GGA-PBEsol gives tetragonal ordered Cs1.5Rb0.5S in P-4m2 a mean electron effective mass of 0.34 electron masses.
TASK gives tetragonal Cd3BeS4 in I-42m (+2% uniaxial strain along [110], other dimensions held) a mean electron effective mass of 0.25 electron masses.
GGA-PBEsol gives Cs2LiRhF6 in P-3m1 (-1% uniaxial strain along [11-20]) (remark: doubtful) a mean electron effective mass of 7.01 electron masses.
TASK gives orthorhombic strontium pyrotantalate in Cmc21 a mean electron effective mass of 0.80 electron masses.
GGA-PBEsol predicts that orthorhombic Al2GaN3 in Imm2 (remark: doubtful) has a mean electron effective mass of 0.26 electron masses.
r2SCAN+rVV10 gives In2HfCl6 in P-3m1 a mean electron effective mass of 0.76 electron masses.
r2SCAN+D4 gives triclinic C8H7BrO2 in P-1 (at 6 GPa) a mean electron effective mass of 4.07 electron masses.
TASK gives monoclinic scandium orthoarsenate in P21/c a mean electron effective mass of 0.59 electron masses.
vdW-DF-cx gives C24H16F4I2N2 in P-1 (+2.4% uniaxial strain along [010], other dimensions held) (remark: doubtful) a mean electron effective mass of 7.47 electron masses.
GGA-PBEsol gives tetragonal Cr2AgScO8 in I-4m2 (at 8 GPa) a mean electron effective mass of 1.22 electron masses.
SOGGA gives monoclinic MgSnPbSe3 in P21/m (remark: doubtful) a mean electron effective mass of 0.17 electron masses.
r2SCAN+rVV10 gives orthorhombic RuF2Cl2 in Cmmm (remark: not the ground state) a mean electron effective mass of 2.26 electron masses.
rVV10 predicts that triclinic C8H7ClO2Ru in P-1 (+1% biaxial strain in the (001) plane) (remark: doubtful: the cell isn't fully relaxed) has a mean electron effective mass of 2.94 electron masses.
r²SCAN predicts that trigonal Cs6OSe2 in P-3m1 (at 0.5 GPa) has a mean electron effective mass of 0.40 electron masses.
HSE06+D3(BJ) predicts that C4Br4S3 in P-1 (on the lattice of C4Cl4S3) has a mean electron effective mass of 1.38 electron masses.
HLE17 gives monoclinic AlAgSe2O8 in C2/m (at 2 GPa) a mean electron effective mass of 0.61 electron masses.